Computed values

O vacancy with added F near the interface of Al2O3 on GaAs(001) terminated by Ga, 0.1 Å into the amorphous Al2O3 from interface 1, the upper cation-terminated (001) face of GaAs against Al2O3 by HSE06 (remark: one site in one model; includes a wider rearrangement of the stack; a lower structure may be missing; not checked against measurements) → passivation reaction energy (negative if exothermic) exchanging atoms with F2 molecules (Fermi level at mid-gap of GaAs) -3.53 eV, passivation reaction energy (negative if exothermic) from HF, releasing 1/2 H2 (Fermi level at mid-gap of GaAs) -0.62 eV